optB88-vdW//r2SCAN+rVV10 predicts that benzaldehyde adsorbed on methyl-functionalized amorphous SiO2 (model of SiOCH) with 2.8 Si-CH3/nm² and 1.4 OH/nm² (1.45 nm² cell) (remark: not checked against measurements; a lower, reacted state exists; one patch of a glass that a learned potential made; the slab may have a lower form) has a molecular adsorption energy (negative if bound) of -1.01 eV.
r2SCAN+rVV10 predicts that tricarbonyl(trimethylenemethane)ruthenium adsorbed on a full inhibitor layer of 1-hexyne (bound by BuCCH → C6H9* + ½ H2; 6.3 per nm²), less one molecule per cell, on clean Ru(0001) surface (1.57 nm² cell) (remark: not checked against measurements) has a molecular adsorption energy (negative if bound) of -0.44 eV.
ωB97M-V//r2SCAN+rVV10 predicts that pentakis(dimethylamido)tantalum adsorbed on amorphous Al2O3 with 7.2 OH/nm² (1.11 nm² cell) (remark: not checked against measurements; crowded by its periodic images; includes a rearrangement of the surface; one patch of a glass that a learned potential made; the slab has a lower form) has a molecular adsorption energy (negative if bound) of -1.86 eV.
ωB97M-V//r2SCAN+rVV10 predicts that H2O adsorbed on a full inhibitor layer of benzenethiol (bound by PhSH + OH* → C6H5S* + H2O; 4.2 per nm²) on amorphous HfO2 with 6.7 OH/nm² (1.19 nm² cell) (remark: r2SCAN+rVV10 missed its lab check on layers' densities and losses; one patch of a glass that a learned potential made) has a molecular adsorption energy (negative if bound) of -1.14 eV.
r2SCAN+rVV10 predicts that (cyclopentadienyl)tris(dimethylamido)hafnium adsorbed on a full inhibitor layer of C6H6 (bound by C6H6 → C6H5* + ½ H2; 2.7 per nm²), less one molecule per cell, on clean W(110) surface (1.48 nm² cell) (remark: not checked against measurements) has a molecular adsorption energy (negative if bound) of -2.20 eV.
r2SCAN+rVV10 predicts that dichlorobis(cyclopentadienyl)hafnium adsorbed on O-terminated TiN(111) with 1 ML O on the sites of the next N layer and H on 1/3 of the O atoms (0.93 nm² cell) (remark: not checked against measurements) has a molecular adsorption energy (negative if bound) of -1.08 eV.
rev-vdW-DF2//r2SCAN+rVV10 gives MoO2Br2 adsorbed on a full inhibitor layer of acetylacetone (enol) (bound by Hacac + NH2* → C5H7O2* + NH3; 3.4 per nm²) on amorphous Si3N4 with 4.3 NH2 and 4.3 NH per nm² (1.16 nm² cell) (remark: not checked against measurements; one patch of a glass that a learned potential made; the slab has a lower form) a molecular adsorption energy (negative if bound) of -0.82 eV.
rev-vdW-DF2//r2SCAN+rVV10 predicts that 1-octanethiol adsorbed on clean Cu(111) surface (1.48 nm² cell) (remark: this method missed its lab check on desorption) has a molecular adsorption energy (negative if bound) of -1.28 eV.
r2SCAN+rVV10 gives H2O adsorbed on a full inhibitor layer of (dimethylamino)trimethylsilane (bound by SiMe3(NMe2) → SiC5H14N* + ½ H2; 2.0 per nm²) on clean Mo(110) surface (1.54 nm² cell) (remark: this method missed its lab check on layers' densities and losses; includes a rearrangement of the surface) a molecular adsorption energy (negative if bound) of -0.40 eV.